According to DFT-r2SCAN, VNiSi (010) in Pnma (7.0 Å thick film) (remark: doubtful) has a net spin moment of 0.2 μ_B/atom.
According to DFT-HSE06, Nb2MnIr3 in P2/m has a net spin moment of 0.4 μ_B/atom.